{"formula": "baddeleyite-type HfO2", "case": "complex formed by N incorporated on the O sublattice and N incorporated on the O sublattice (N_O–N_O), charge +3, spin 1/2, on the O site with 3 Hf at a mean 2.08 Å and the O site with 3 Hf at a mean 2.08 Å, about C1 symmetry, nucleus: O with 4 Hf at 2.11 to 2.29 Å, 2.81 Å from the atom with the most spin", "xc": "HSE06 hybrid DFT", "principal ¹⁷O hyperfine value (smallest in size) [MHz]": -0.82, "principal ¹⁷O hyperfine value (middle in size) [MHz]": -1.04, "principal ¹⁷O hyperfine value (largest in size) [MHz]": -8.31, "core-polarization part of the isotropic ¹⁷O hyperfine coupling [MHz]": 1.71}
{"formula": "alpha-quartz SiO2", "sg": "P3221", "case": "F on O's site next to F on O's site, charge +1, spin 1/2, about C1 symmetry, nucleus: O with 2 Si at 1.59 to 1.63 Å, 1.59 Å from the atom with the most spin, the higher in isotropic coupling's size of 2 such", "xc": "HSE06 hybrid DFT", "remark": "this charge is never the stable one", "principal ¹⁷O hyperfine value (smallest in size) [MHz]": -34.4, "principal ¹⁷O hyperfine value (middle in size) [MHz]": -35.0, "principal ¹⁷O hyperfine value (largest in size) [MHz]": -76.3, "core-polarization part of the isotropic ¹⁷O hyperfine coupling [MHz]": 10.5}